Simulation summary

[harmonic transition-state theory on r2SCAN+rVV10//rev-vdW-DF2] the reaction MoO2Cl* → MoOCl* + O* on Mo/Si-terminated tetragonal MoSi2(110) (remark: the same calculation in rev-vdW-DF2 missed its lab check on barriers): log10 of the rate constant of the forward reaction in s⁻¹ at 200 °C = 10.3, log10 of the rate constant of the forward reaction in s⁻¹ at 300 °C = 10.6, log10 of the rate constant of the forward reaction in s⁻¹ at 400 °C = 10.8, log10(k_rev/s⁻¹) at 300 °C, per site at unit coverages = 6.6
[harmonic transition-state theory on RPBE//rev-vdW-DF2] reaction Si3H8* → SiH3SiHSiH3* + H* on Ru/Si-terminated CsCl-type RuSi(110) precovered with 1.2 dmbd per nm², 1.7 nm² cell, dmbd: 2,3-dimethylbutadiene (remark: an adsorbate has partly split; it may split as it lands; the surface itself rearranges): log10 of the rate constant of the forward reaction in s⁻¹ at 200 °C = 4.0, log10 of the rate constant of the forward reaction in s⁻¹ at 300 °C = 5.5, log10 of the rate constant of the forward reaction in s⁻¹ at 400 °C = 6.5
[harmonic transition-state theory on r2SCAN+rVV10//rev-vdW-DF2] *CHCHO → *C2H2 + *O over Ru(0001) (remark: the same calculation in rev-vdW-DF2 missed its lab check on barriers): log10 of the rate constant of the forward reaction in s⁻¹ at 200 °C = 3.1, log10 of the rate constant of the forward reaction in s⁻¹ at 300 °C = 4.8, log10 of the rate constant of the forward reaction in s⁻¹ at 400 °C = 6.0, log10(k_rev/s⁻¹) at 300 °C, per site at unit coverages = -6.4
[harmonic transition-state theory on r2SCAN+rVV10//rev-vdW-DF2] the reaction AlH2* → AlH* + H* on Mo(110) (remark: the same calculation in rev-vdW-DF2 missed its lab check on barriers; no saddle, as the path falls straight to the products): log10 of the rate constant of the forward reaction in s⁻¹ at 200 °C = 13.0, log10 of the rate constant of the forward reaction in s⁻¹ at 300 °C = 13.1, log10 of the rate constant of the forward reaction in s⁻¹ at 400 °C = 13.1, log10(k_rev/s⁻¹) at 300 °C, per site at unit coverages = 11.3
[harmonic transition-state theory on optB88-vdW//rev-vdW-DF2] SiH3N(CH3)2_ad → SiH2N(CH3)2_ad + H_ad on PtSi (011) (Si-terminated, axes b < a < c) (remark: the same calculation in rev-vdW-DF2 missed its lab check on barriers; DFT didn't follow the whole path): log10 of the rate constant of the forward reaction in s⁻¹ at 200 °C = 7.8, log10 of the rate constant of the forward reaction in s⁻¹ at 300 °C = 8.6, log10 of the rate constant of the forward reaction in s⁻¹ at 400 °C = 9.1, log10(k_rev/s⁻¹) at 300 °C, per site at unit coverages = 0.3, reactive sticking coefficient at 300 °C (log10) = 0.0
[harmonic transition-state theory on optB88-vdW//rev-vdW-DF2] RuH2(PF3)3* → RuH(PF3)3* + H* on the Al-terminated RuAl(100) surface (remark: the same calculation in rev-vdW-DF2 missed its lab check on barriers): log10 of the rate constant of the forward reaction in s⁻¹ at 200 °C = 11.1, log10 of the rate constant of the forward reaction in s⁻¹ at 300 °C = 11.4, log10 of the rate constant of the forward reaction in s⁻¹ at 400 °C = 11.6, log10(k_rev/s⁻¹) at 300 °C, per site at unit coverages = 4.5
[harmonic transition-state theory on r2SCAN+rVV10//rev-vdW-DF2] *SiI2CH3 → *CH3 + *SiI2 on the Si-terminated (10-12) facet of NbSi2 (remark: the same calculation in rev-vdW-DF2 missed its lab check on barriers): log10 of the rate constant of the forward reaction in s⁻¹ at 200 °C = 0.4, log10 of the rate constant of the forward reaction in s⁻¹ at 300 °C = 2.5, log10 of the rate constant of the forward reaction in s⁻¹ at 400 °C = 4.0
[harmonic transition-state theory on rev-vdW-DF2] reaction Cu(hfac)* → Cu* + hfac* on Al-terminated θ-CuAl2(001), hfac: hexafluoroacetylacetonate (remark: this method missed its lab check on barriers; the surface itself rearranges; an earlier saddle may be higher): log10 of the rate constant of the forward reaction in s⁻¹ at 200 °C = 8.9, log10 of the rate constant of the forward reaction in s⁻¹ at 300 °C = 9.4, log10 of the rate constant of the forward reaction in s⁻¹ at 400 °C = 9.8, log10(k_rev/s⁻¹) at 300 °C, per site at unit coverages = 7.6
[harmonic transition-state theory on RPBE//rev-vdW-DF2] the reaction HCOOH* → HCOO* + H* on Cu(111) (remark: the reactant is unbound in this method, so this means little): log10 of the rate constant of the forward reaction in s⁻¹ at 200 °C = 6.9, log10 of the rate constant of the forward reaction in s⁻¹ at 300 °C = 8.0, log10 of the rate constant of the forward reaction in s⁻¹ at 400 °C = 8.7
[harmonic transition-state theory on r2SCAN+rVV10//rev-vdW-DF2] Co(PF3)2* dissociation into Co(PF3)* and PF3* on the Co/Si-terminated CoSi(100) surface (remark: the same calculation in rev-vdW-DF2 missed its lab check on barriers; a bond is so stretched that an adsorbate may be little more than its pieces; the energy of spin polarization is rev-vdW-DF2's; no saddle, as the path falls straight to the products; the slab's lower magnetic state isn't used): log10 of the rate constant of the forward reaction in s⁻¹ at 200 °C = 10.6, log10 of the rate constant of the forward reaction in s⁻¹ at 300 °C = 10.9, log10 of the rate constant of the forward reaction in s⁻¹ at 400 °C = 11.2
[harmonic transition-state theory on RPBE//rev-vdW-DF2] the reaction H2O* + I* → HI* + OH* on Al-terminated Al3Ta(110) (remark: a lower minimum lies just before the saddle): log10 of the site-normalized forward rate constant in s⁻¹ at unit coverages, 200 °C = 5.6, log10 of the site-normalized forward rate constant in s⁻¹ at unit coverages, 300 °C = 6.6, log10 of the site-normalized forward rate constant in s⁻¹ at unit coverages, 400 °C = 7.3
[harmonic transition-state theory on optB88-vdW//rev-vdW-DF2] dissociation step *CHCHCCCHCHC → *CCHCHC + *CHCHC on the (211) facet of Ir (remark: the same calculation in rev-vdW-DF2 missed its lab check on barriers): log10 of the rate constant of the forward reaction in s⁻¹ at 200 °C = -0.5, log10 of the rate constant of the forward reaction in s⁻¹ at 300 °C = 1.9, log10 of the rate constant of the forward reaction in s⁻¹ at 400 °C = 3.6, log10(k_rev/s⁻¹) at 300 °C, per site at unit coverages = -3.9
[harmonic transition-state theory on r2SCAN+rVV10//rev-vdW-DF2] reaction SiI* → I* + Si* on Si-terminated NiSi2(111) (remark: the same calculation in rev-vdW-DF2 missed its lab check on barriers; the saddle is mainly another motion than the bond's breaking): log10 of the rate constant of the forward reaction in s⁻¹ at 200 °C = 7.6, log10 of the rate constant of the forward reaction in s⁻¹ at 300 °C = 8.5, log10 of the rate constant of the forward reaction in s⁻¹ at 400 °C = 9.1, log10(k_rev/s⁻¹) at 300 °C, per site at unit coverages = 4.9
[harmonic transition-state theory on optB88-vdW//rev-vdW-DF2] reaction Al(CH2CHCH2)(N(CH3)2)2* → Al(CH2CHCH2)(N(CH3)2)* + N(CH3)2* on Al/Ir-terminated IrAl(110) (remark: the same calculation in rev-vdW-DF2 missed its lab check on barriers): log10 of the rate constant of the forward reaction in s⁻¹ at 200 °C = 3.1, log10 of the rate constant of the forward reaction in s⁻¹ at 300 °C = 4.9, log10 of the rate constant of the forward reaction in s⁻¹ at 400 °C = 6.2, log10(k_rev/s⁻¹) at 300 °C, per site at unit coverages = 8.0, reactive sticking coefficient at 300 °C (log10) = 0.0
[harmonic transition-state theory on rev-vdW-DF2] reaction Ni(CO)4* → Ni(CO)3* + CO* on Al/Ni-terminated NiAl(110) precovered with 6.4 CO per nm², in-plane cell area 0.94 nm² (remark: this method missed its lab check on clean surfaces' barriers; may be too fast, as any rise to the separated fragments isn't counted): log10 of the rate constant of the forward reaction in s⁻¹ at 200 °C = 6.9, log10 of the rate constant of the forward reaction in s⁻¹ at 300 °C = 7.6, log10 of the rate constant of the forward reaction in s⁻¹ at 400 °C = 8.0
[harmonic transition-state theory on optB88-vdW//rev-vdW-DF2] the reaction MoN* → Mo* + N* on Mo/N-terminated β-Mo2N(001) (remark: the same calculation in rev-vdW-DF2 missed its lab check on barriers; the saddle has no imaginary mode on a rigid slab; the barrier may be too low, as DFT didn't follow the whole path): log10 of the rate constant of the forward reaction in s⁻¹ at 200 °C = 1.4, log10 of the rate constant of the forward reaction in s⁻¹ at 300 °C = 3.4, log10 of the rate constant of the forward reaction in s⁻¹ at 400 °C = 4.8, log10(k_rev/s⁻¹) at 300 °C, per site at unit coverages = 4.9
[harmonic transition-state theory on optB88-vdW//rev-vdW-DF2] reaction RhO(MeCp)* → RhO* + (MeCp)* on Rh(211) (remark: the same calculation in rev-vdW-DF2 missed its lab check on barriers): log10 of the rate constant of the forward reaction in s⁻¹ at 200 °C = 3.4, log10 of the rate constant of the forward reaction in s⁻¹ at 300 °C = 5.0, log10 of the rate constant of the forward reaction in s⁻¹ at 400 °C = 6.0, log10(k_rev/s⁻¹) at 300 °C, per site at unit coverages = 1.0
[harmonic transition-state theory on optB88-vdW//rev-vdW-DF2] CH3CH(CH2)NC(CH3)O* + O* → CH3CH(CH)NC(CH3)O* + OH* on Co(0001) (remark: the same calculation in rev-vdW-DF2 missed its lab check on barriers): log10 of the site-normalized forward rate constant in s⁻¹ at unit coverages, 200 °C = 2.4, log10 of the site-normalized forward rate constant in s⁻¹ at unit coverages, 300 °C = 4.3, log10 of the site-normalized forward rate constant in s⁻¹ at unit coverages, 400 °C = 5.7, log10(k_rev/s⁻¹) at 300 °C, per site at unit coverages = 5.2
[harmonic transition-state theory on optB88-vdW//rev-vdW-DF2] the reaction TiCl4* + AlH3* → AlH3Cl* + TiCl3* on Al-terminated Al3Ti(110) (remark: the same calculation in rev-vdW-DF2 missed its lab check on barriers): log10 of the site-normalized forward rate constant in s⁻¹ at unit coverages, 200 °C = 5.8, log10 of the site-normalized forward rate constant in s⁻¹ at unit coverages, 300 °C = 7.0, log10 of the site-normalized forward rate constant in s⁻¹ at unit coverages, 400 °C = 7.8, log10(k_rev/s⁻¹) at 300 °C, per site at unit coverages = 8.5
[harmonic transition-state theory on rev-vdW-DF2] the reaction AlH2F* → AlHF* + H* on Al/Rh-terminated RhAl(110) (remark: this method missed its lab check on barriers): log10 of the rate constant of the forward reaction in s⁻¹ at 200 °C = 12.9, log10 of the rate constant of the forward reaction in s⁻¹ at 300 °C = 12.9, log10 of the rate constant of the forward reaction in s⁻¹ at 400 °C = 13.0, reactive sticking coefficient at 300 °C (log10) = 0.0
[harmonic transition-state theory on r2SCAN+rVV10//rev-vdW-DF2] *SiH2CH3 → *CH3 + *SiH2 on the Si-terminated (110) facet of Mo3Si (remark: the same calculation in rev-vdW-DF2 missed its lab check on barriers): log10 of the rate constant of the forward reaction in s⁻¹ at 200 °C = 0.6, log10 of the rate constant of the forward reaction in s⁻¹ at 300 °C = 2.7, log10 of the rate constant of the forward reaction in s⁻¹ at 400 °C = 4.1, log10(k_rev/s⁻¹) at 300 °C, per site at unit coverages = 5.1
[harmonic transition-state theory on RPBE//rev-vdW-DF2] reaction Al(C2H5)(Cp)* → Al(Cp)* + C2H5* on Al/Co-terminated CoAl(110): log10 of the rate constant of the forward reaction in s⁻¹ at 200 °C = -3.0, log10 of the rate constant of the forward reaction in s⁻¹ at 300 °C = -0.5, log10 of the rate constant of the forward reaction in s⁻¹ at 400 °C = 1.3, log10(k_rev/s⁻¹) at 300 °C, per site at unit coverages = -2.4
[harmonic transition-state theory on optB88-vdW//rev-vdW-DF2] the reaction Ta(NH2)I2* → Ta(NH2)I* + I* on N-terminated ε-TaN(10-11) (remark: the same calculation in rev-vdW-DF2 missed its lab check on barriers): log10 of the rate constant of the forward reaction in s⁻¹ at 200 °C = 10.3, log10 of the rate constant of the forward reaction in s⁻¹ at 300 °C = 10.6, log10 of the rate constant of the forward reaction in s⁻¹ at 400 °C = 10.8, log10(k_rev/s⁻¹) at 300 °C, per site at unit coverages = 6.5
[harmonic transition-state theory on r2SCAN+rVV10//rev-vdW-DF2] Ti(N(CH3)2)2Cl2* + AlCl2* → Ti(N(CH3)2)2Cl* + AlCl3* on the Al-terminated γ-TiAl(110) surface (remark: the same calculation in rev-vdW-DF2 missed its lab check on barriers; the slab's lower magnetic state isn't used): log10 of the site-normalized forward rate constant in s⁻¹ at unit coverages, 200 °C = 7.3, log10 of the site-normalized forward rate constant in s⁻¹ at unit coverages, 300 °C = 8.2, log10 of the site-normalized forward rate constant in s⁻¹ at unit coverages, 400 °C = 8.9, log10(k_rev/s⁻¹) at 300 °C, per site at unit coverages = 7.4
[harmonic transition-state theory on rev-vdW-DF2] reaction Ti(CH3NCH2)(N(CH3)2)3* → Ti(N(CH3)2)3* + CH3NCH2* on Si-terminated C49-TiSi2(021) (axes a < c < b) (remark: this method missed its lab check on barriers; the saddle has no imaginary mode on a rigid slab; the barrier may be too low, as DFT didn't follow the whole path): log10 of the rate constant of the forward reaction in s⁻¹ at 200 °C = -0.5, log10 of the rate constant of the forward reaction in s⁻¹ at 300 °C = 1.8, log10 of the rate constant of the forward reaction in s⁻¹ at 400 °C = 3.4, log10(k_rev/s⁻¹) at 300 °C, per site at unit coverages = -0.3
[harmonic transition-state theory on rev-vdW-DF2] SiCl3CH3* dissociation into CH3* and SiCl3* on the Ni/Si-terminated NiSi(111) surface (remark: this method missed its lab check on barriers; only an estimate, as no saddle converged): log10 of the rate constant of the forward reaction in s⁻¹ at 200 °C = 0.1, log10 of the rate constant of the forward reaction in s⁻¹ at 300 °C = 2.0, log10 of the rate constant of the forward reaction in s⁻¹ at 400 °C = 3.4, log10(k_rev/s⁻¹) at 300 °C, per site at unit coverages = -8.2, reactive sticking coefficient at 300 °C (log10) = -10.5
[harmonic transition-state theory on RPBE//rev-vdW-DF2] reaction Ti(N(CH3)2)2(NH)* → Ti(N(CH3)2)2* + NH* on N/Ti-terminated TiN(100): log10 of the rate constant of the forward reaction in s⁻¹ at 200 °C = -15.3, log10 of the rate constant of the forward reaction in s⁻¹ at 300 °C = -10.5, log10 of the rate constant of the forward reaction in s⁻¹ at 400 °C = -7.1, log10(k_rev/s⁻¹) at 300 °C, per site at unit coverages = 4.8
[harmonic transition-state theory on rev-vdW-DF2] SiCH3* + H* → CH4* + Si* on the silicon-terminated (111) surface of CoSi2 (remark: this method missed its lab check on barriers): log10 of the site-normalized forward rate constant in s⁻¹ at unit coverages, 200 °C = -11.7, log10 of the site-normalized forward rate constant in s⁻¹ at unit coverages, 300 °C = -7.3, log10 of the site-normalized forward rate constant in s⁻¹ at unit coverages, 400 °C = -4.3, log10(k_rev/s⁻¹) at 300 °C, per site at unit coverages = -5.5